DFT results

r²SCAN predicts that BaFe2OS2 (Pmmn, #59) has an average on-site force constant of Ba of 83 N/m, an average on-site force constant of Fe of 148 N/m, an average on-site force constant of O of 165 N/m and an average on-site force constant of S of 116 N/m.